Calculated properties

At the r2SCAN+rVV10 level, one triplet O2 molecule in amorphous phase of GeO2 (at one cell's bottleneck, in a ring of 7 Ge and 7 O atoms, centred 2.33 Å from the nearest atom of the undisturbed glass, closest contact O to O 2.65 Å) (remark: a learned potential made the glass; the search can miss sites where the gas takes an electron or reacts) shows a length of the hop over the barrier of 5.5 Å, a largest net move of an atom of the glass in the hop over the barrier of 0.2 Å, a barrier of that single hop from its shallower side (at coarser settings) of 0.42 eV and a barrier of that single hop from its deeper side (at coarser settings) of 0.48 eV.
At the r2SCAN+rVV10 level, a shorted capacitor of wurtzite Zn0.67Mg0.33O (0001) between W(110) electrodes (8 cation planes thick, ordered alloy with zigzag chains of the rarer cation, bcc W strained to fit the film, single domain) (remark: not checked against measurements) shows a mean out-of-plane polar cation-anion offset in the bulk of 0.61 Å.